Compound & Case & Theory & Remark & ΔH of reaction at 298 K [kJ mol⁻¹] \\
\hline
gas-phase abstraction Ru(PhEt)(chd) + H → Ru(cyclo[CH2CHCHCHCHCH])(PhEt) + H2 & PhEt: ethylbenzene, chd: 1,3-cyclohexadiene & PBE0-D3(BJ)//ωB97X-D3(BJ) & the same calculation in ωB97M-V missed its lab check on transition metals' reaction enthalpies & -66.8 \\